DFT results

## Co6In2SnSb (space group P-6m2)
PET-OMat-S (machine-learned potential) results
elastic stiffness c44: 42.74 GPa
Voigt-Reuss-Hill Poisson ratio ν_VRH: 0.341
polycrystalline longitudinal elastic wave velocity v_l: 4.522 km s⁻¹
polycrystalline transverse sound velocity: 2.221 km s⁻¹
Debye temperature from elastic wave velocities: 296.2 K

## monoclinic ordered Sc2MnFeSi1.5Ge0.5 (space group Pm), +1.5% biaxial strain parallel to (010)
PBEsol+DMFT results
calculated electronic band gap: 0.00 eV

## tetragonal Zn8Ge (space group I4/mmm)
r2SCAN+rVV10 results
average volume per atom: 14.7 Å^3/atom

## BaNiS2O8 (space group R-3)
PBEsol results
calculated electronic band gap: 1.57 eV

## monoclinic TiMoSe4 (space group Cm)
r2SCAN+SOC results
calculated electronic band gap: 0.00 eV

## CoAg (space group R-3m)
HSE06 results
remark: doubtful: the run may have ended in a false, metastable or unconverged electronic or spin state
magnetization M: 1.02 μB per atom

## triclinic SrAgAuSiTe3Se (space group P1)
WC results
calculated electronic band gap: 0.72 eV

## tetragonal CaNb2In4 (space group I4/mmm)
HISS results
elastic stiffness c33: 216.7 GPa
elastic stiffness c44: 60.41 GPa
Voigt-Reuss-Hill Poisson ratio ν_VRH: 0.243
polycrystalline longitudinal elastic wave velocity v_l: 4.923 km s⁻¹
polycrystalline transverse sound velocity: 2.869 km s⁻¹
Debye temperature from elastic wave velocities: 338.1 K

## VCo6Ge (space group P4/mmm), -1% biaxial strain in the (001) plane
PET-OMat-S (machine-learned potential) results
average volume per atom: 11.1 Å^3/atom

## Cu4Ag2PdIn3Sn2 (space group Pm), +3% uniaxial strain along [001]
PBEsol results
calculated electronic band gap: 0.00 eV

## trigonal Co3In2 (space group P-3m1)
PBEsol results
remark: without LO-TO splitting
ω_max(Γ): 241 cm-1

## monoclinic benzene (C6H6), at a pressure of 0.5 GPa
HSE06+D3 results
calculated direct band gap: 5.399 eV